Crystal	System	Theory	Wiberg bond order from Au to hydroxide	Lowest Wiberg bond order from Au to water	Highest Wiberg bond order from Au to water
[Au(OH)(H2O)3]²⁺ in aqueous solution	square-planar geometry, singlet state	ωB97M-V/SMD//B3LYP-D4 with no outer waters	0.64	0.27	0.38